Calculated properties

Cr6AlSi [P4/mmm, no. 123]; PET-OMat-S (machine-learned potential); bulk modulus 151 GPa